HSE06 ΔSCF on r2SCAN+rVV10 geometries predicts that a Zr atom (in C9H24N3Zr; bonded to 3 N, and to 2 O of the surface) of the adsorbed product of the step O-H* + Zr(NEtMe)4 → O-Zr(NEtMe)3* + HNEtMe on hydroxylated monoclinic ZrO2(-111), with 4.5 bridging OH per nm² (coverage 0.75 per nm²) (remark: not checked against measurements; the product may have lower forms; less sure for a transition metal in a compound) has a core-level Zr 3d5/2 binding-energy shift (relative to Zr bonded to 4 N in gaseous Zr(NEtMe)4) of 0.12 eV.